Calculated properties

Calculations on orthorhombic K₂Se₃ (110) (Cmc2₁, no. 36) (film thickness 12.0 Å) with PBE yield an IP of 4.20 eV.